Computed values

| Compound | Symmetry | Theory | Result |
|---|---|---|---|
| Ca2IrAs | Amm2 | r2SCAN+rVV10 | crystal density 6.24 g/cm^3; decomposition energy (negative if stable) 283 meV per atom; atomization energy per atom 4.54 eV per atom; D(EF) 0.42 per eV per atom |
| NaAgAl2(CO3)2(OH)4 | C2/m | r2SCAN+rVV10 | crystal density 3.19 g/cm^3; decomposition energy (negative if stable) 9 meV per atom; atomization energy per atom 5.08 eV per atom |
| Cu3Nb2O8 | P-1 | r2SCAN meta-GGA | crystal density 5.59 g/cm^3; decomposition energy (negative if stable) 28 meV per atom; atomization energy per atom 5.52 eV per atom |
| VSiO(PO4)2 | P-1 | r2SCAN+U | crystal density 2.62 g/cm^3; decomposition energy (negative if stable) 43 meV per atom |
| PdTl2 | I4/mcm | DFT (PBEsol) | crystal density 13.15 g/cm^3; decomposition energy (negative if stable) -8 meV per atom; D(EF) 0.40 per eV per atom |
| HoZnPO | R-3m | r2SCAN meta-GGA | crystal density 7.13 g/cm^3; decomposition energy (negative if stable) -36 meV per atom |
| BaPaWN4 | P4/nmm | r2SCAN+rVV10 | crystal density 9.81 g/cm^3; decomposition energy (negative if stable) -36 meV per atom; atomization energy per atom 6.60 eV per atom; D(EF) 0.55 per eV per atom |
| FeGa | C2/m | r2SCAN meta-GGA | crystal density 8.03 g/cm^3; atomization energy per atom 3.80 eV per atom; D(EF) 0.344 per eV per atom |
| Ba8Hf6O19(O2) | P1 | r2SCAN meta-GGA | crystal density 7.77 g/cm^3; decomposition energy (negative if stable) 33 meV per atom; atomization energy per atom 6.70 eV per atom |
| MgCdBe2Te4 | I-42m | r2SCAN meta-GGA | crystal density 4.90 g/cm^3; decomposition energy (negative if stable) 64 meV per atom; atomization energy per atom 3.01 eV per atom |
| Cs2KSc9Hf6N18 | P-31m | r2SCAN meta-GGA | crystal density 7.17 g/cm^3; decomposition energy (negative if stable) 23 meV per atom; atomization energy per atom 6.37 eV per atom |
| NaSiO(OH)3 | P213 | r2SCAN+rVV10 | crystal density 2.10 g/cm^3; decomposition energy (negative if stable) 51 meV per atom; atomization energy per atom 4.58 eV per atom |
| Sr2Ni2Zn | P-3m1 | r2SCAN+rVV10 | crystal density 4.56 g/cm^3; decomposition energy (negative if stable) -18 meV per atom; atomization energy per atom 3.21 eV per atom; D(EF) 0.80 per eV per atom |
| Ti3C2Sb | P-3m1 | r2SCAN meta-GGA | crystal density 5.96 g/cm^3; decomposition energy (negative if stable) 23 meV per atom; atomization energy per atom 6.13 eV per atom; D(EF) 0.65 per eV per atom |
| CuAl3PN5 | C2221 | r2SCAN meta-GGA | crystal density 4.06 g/cm^3; decomposition energy (negative if stable) 24 meV per atom; atomization energy per atom 5.30 eV per atom |
| CuZn6AlTe2S6 | Cm | r2SCAN meta-GGA | crystal density 4.52 g/cm^3; atomization energy per atom 3.21 eV per atom |